Simulation summary

optB88-vdW//rev-vdW-DF2 predicts that Ru–ring bond cleavage in adsorbed Ru(cyclo[C(CHCH3)CHCHCHCH]) on Ru(0001), giving Ru* and cyclo[C(CHCH3)CHCHCHCH]* (remark: the same calculation in rev-vdW-DF2 missed its lab check; the barrier may be too low, as DFT didn't follow the whole path) has an activation barrier relative to the adsorbed reactant of 0.43 eV.
PBEsol ΔSCF on r²SCAN+rVV10 geometries gives a C atom (bonded to O and 2 C) of intact adsorbed hexafluoroacetylacetone (enol) on bare amorphous InGaZnO4 (coverage 0.86 per nm²) (remark: not checked against measurements; one small patch, and a learned potential made the glass; at best metastable, as a reacted form is lower; a bond of the surface opens) a BE(C 1s) minus that of C bonded to O and 2 C in H(hfac) gas with non-H neighbors at 1.23, 1.43 and 1.54 Å of -1.68 eV.
harmonic transition-state theory on rev-vdW-DF2 gives the dissociation of adsorbed CHNH2 into adsorbed CHNH and H on the Al/Co-terminated CoAl(110) surface (remark: this method missed its lab check on barriers) a base-10 logarithm of the forward reaction rate constant in s⁻¹ at 200 °C of 6.4, a base-10 logarithm of the forward reaction rate constant in s⁻¹ at 300 °C of 7.6, a base-10 logarithm of the forward reaction rate constant in s⁻¹ at 400 °C of 8.5 and a log10 of the reverse rate constant in s⁻¹ at 300 °C, per site at unit coverages of -2.4.
optB88-vdW//rev-vdW-DF2 predicts that cyclo[C(CHCH2)CHCH(O)CHCHCH] adsorbed on Mo(111) (remark: the same calculation in rev-vdW-DF2 missed its lab check) has a formation energy referenced to gas-phase CH4, H2O and H2 of 5.61 eV.
r²SCAN predicts that a silicon atom occupying an oxygen lattice site in monoclinic ZrO2 (on the 4e site with 3 Zr + 1 O neighbours at a mean 2.21 Å) (remark: this charge state isn't settled) has a r_min(Si–Zr), charge state q = -4 of 2.42 Å and a Si off-site displacement, q = -4 of 1.30 Å.
r²SCAN + SOC + Boltzmann transport with a constant mean free path predicts that Ta5As4 in I4/m (r2SCAN structure) (remark: the same calculation in r2SCAN missed its lab check; so anisotropic that a polycrystal's value can lie far from the mean) has an apparent carrier concentration from the magnitude of the mean Hall coefficient at 295 K of 0.795 ×10²² cm⁻³ and a Hall mobility per nm of mean free path at 295 K of 2.12 cm2/V·s.
RPBE//r²SCAN+rVV10 predicts that the reaction Hf(CH3)2* + Cl* + CH4(g) → Hf(CH3)3* + HCl(g) at a top Hf atom (originally bonded to 4 O and 3 Cl) on HfO2(-111) (monoclinic, chlorinated surface, 9.2 Cl/nm²) (1.31 nm² cell) (remark: not checked against measurements; includes the strain of a crowded layer; may include a rearrangement of the surface) has a ligand-uptake reaction energy of 2.35 eV.
PBE0-D3(BJ) gives the gas-phase reaction Pt(CH3)2(cod) → Pt(cyclo[CH2CH2CHCHCH2CHCHCH])(CH3) + CH4 (cod: 1,5-cyclooctadiene) (remark: a bond opens before this saddle, over an unknown barrier) a TS imaginary mode frequency (absolute value) of 1065 cm⁻¹, a stretched C-H bond length in the TS geometry (bond breaking) of 1.764 Å, a stretched Pt-C bond length in the TS geometry (bond breaking) of 2.143 Å and a carbon-hydrogen distance in the activated complex (bond being formed) of 1.59 Å.